Simulation summary

We ran r2SCAN on the (11-20) surface of Ru7Co (space group P-6m2) (6.7 Å film) (remark: doubtful) and found that its workfunction is 4.36 eV.
We ran HSEsol on the Mg₂ScZn (110) surface (space group P4mm) (4.4 Å thin film) and found that its workfunction is 3.44 eV.
We ran r2SCAN on the Ni₅Cu₄ (001) surface (space group I4/mmm) (7.0 Å thin film) and found that its workfunction is 4.67 eV.
When the Fe₃Co₂Ni (110) surface (space group P4mm) (3.5 Å thin film) is calculated with r2SCAN, the workfunction is 4.52 eV.
When the Ag₂CuAl₂ (112̄0) surface (space group R3m) (4.3 Å thin film) is calculated with HISS, the workfunction is 4.15 eV.
We ran LDA on the (0001) surface of Co2Si3 (space group P-3m1) (13.9 Å film) and found that its workfunction is 4.82 eV.
When a slab model of the (112̄0) surface of Ba₃Au (about 14 Å thick, with copper in place of the outermost gold) is calculated with BEEF-vdW, the workfunction is 2.60 eV.
We ran HSE03 on the (100) surface of Pd3Ni (space group I4/mmm) (7.6 Å film) and found that its workfunction is 4.77 eV.